Calculated properties

When the (01-12) surface of KSc2AsS2 [P-3m1] is calculated with r2SCAN+rVV10, the E<sub>surf</sub> is 0.6 J/m2.

We ran r2SCAN on the (1 0 1) surface plane of AlPtSi [P4<sub>2</sub>/mmc] and found that its E<sub>surf</sub> is 1.3 J/m2.

We ran r2SCAN on the (2-1-16) surface plane of ilmenite-type magnesium metasilicate and found that its E<sub>surf</sub> is 1.3 J/m2.

We ran PBEsol on the (01-13) surface of Co3Ir2Zn2Ga4 [P-3m1] (no spin) and found that its E<sub>surf</sub> is 1.6 J/m2.

We ran r2SCAN on the (10-1) surface of Zn4GaAl5S12 [P1] and found that its E<sub>surf</sub> is 0.6 J/m2.

When the (110) surface of SrMg2Al2N4 [P4/m] is calculated with r2SCAN, the E<sub>surf</sub> is 1.5 J/m2.

We ran r2SCAN+rVV10 on the (010) surface of Cs2Rb2PdTe2Cl2 [Pbam] and found that its E<sub>surf</sub> is 0.4 J/m2.

When the (1 0 0) surface plane of AlTi<sub>3</sub>C<sub>4</sub> [Pm-3m] is calculated with r2SCAN, the E<sub>surf</sub> is 1.6 J/m2.

We ran r2SCAN on the (110) surface of Bi3Ir3O11 [Pn-3] and found that its E<sub>surf</sub> is 1.2 J/m2.

When the (3 1 1) surface plane of RhBi<sub>8</sub>Ag<sub>7</sub>Cs<sub>16</sub>Cl<sub>48</sub> [Fm-3m] is calculated with r2SCAN, the E<sub>surf</sub> is 0.2 J/m2.

When the (201) surface of TmRhGe [Pnma] is calculated with r2SCAN, the E<sub>surf</sub> is 1.6 J/m2.

We ran r2SCAN+rVV10 on the (0001) surface of CsXe34I [P-6m2] and found that its E<sub>surf</sub> is 0.1 J/m2.